Computed values

wurtz-stannite Cu<sub>2</sub>FeSiS<sub>4</sub> by DFT-r2SCAN → Pugh's ductility index (B/G) 2.50, longitudinal wave speed c<sub>L</sub> 5.76 km s⁻¹, transverse sound velocity 2.94 km s⁻¹, average sound velocity 3.30 km s⁻¹, Debye characteristic temperature 375 K, κ<sub>min</sub> 0.95 W/mK
Hf<sub>2</sub>ZrZn [P2/m] by DFT-r2SCAN → intraband plasma frequency 2.39 eV, √⟨v_F²⟩ 2.79 ×10⁵ m/s, ρλ 26.2 ×10⁻¹⁶ Ω m², minimum unscreened plasma frequency 1.76 eV, ħω_p (max) 2.71 eV, resistivity × MFP along the best axis 21.2 ×10⁻¹⁶ Ω m²
C5H11CoNO7S [P21, No. 4] by r2SCAN+rVV10 → density of states effective mass for electrons 18 m_0, effective conduction band density of states (300 K) 1.9e+21 cm^-3, separation between the lowest conduction band and the next one of the same spin 0.00 eV, energy of the opposite-spin conduction band minimum above the CBM 1.29 eV, hole density-of-states effective mass 22 m_0, effective density of states in the valence band at 300 K 2.6e+21 cm^-3
CsNa3Pa4O12 [Im-3] by DFT-r2SCAN → Cs 5p electron count per atom (filled states) 5.8, centre of gravity of the occupied Cs 5p states with respect to the top of the valence band -6.30 eV, Pa 6d electron count per atom (filled states) 1.6, centre of gravity of the occupied Pa 6d states with respect to the top of the valence band -2.74 eV, Pa 5f electron count per atom (filled states) 1.5, centre of gravity of the occupied Pa 5f states with respect to the top of the valence band -1.53 eV
ScHfZnAl [P4mm] by DFT-r2SCAN → net spin moment 0.0 Bohr magnetons per atom
Ti<sub>3</sub>NbCo<sub>2</sub> [P4/mmm] by DFT-r2SCAN → magnetic moment on the cobalt atom 1.40 μ_B
Ti<sub>5</sub>Co<sub>6</sub>Ni [Immm] by DFT-r2SCAN → magnetic moment on the nickel atom 0.76 μ_B
Sr<sub>2</sub>MgIn [P4/mmm] by DFT-r2SCAN → average QTAIM atomic volume of Sr 23.4 Å3, average QTAIM atomic volume of Mg 39.4 Å3, average QTAIM atomic volume of In 51.8 Å3